First-principles data

compound, symmetry, case, theory, remark, copper interstitial migration energy along the most favorable pathway (HSE06) [eV]
orthorhombic ZnGeN₂, -, -, "a search for hops corrected in HSE06 (with a learned potential, which alone relaxed some or all structures)", -, 0.383
LiMg6CrO8, P4/mmm, -, "HSE06 (on a learned potential's structures, which DFT didn't relax again where its forces were small, with any size correction from that potential's own relaxations, and in HSE06's lattice)", -, 2.423
monoclinic NaMnSi₂O₆, C2/c, "ion: Cu, by: interstitial, directions: 1", "a search for hops corrected in HSE06 (with a learned potential, which alone relaxed some or all structures)", here with no correction for the supercell's size, 0.82